Formula  Space group  Method  Remark  Enthalpy of mixing ΔH_mix from the R-3m end members AgCoS2 and AgCoSe2 [meV per atom]
Ag3Co3Se5S  Cm  B3PW91  doubtful: it includes the strain energy of another functional's geometry  6.353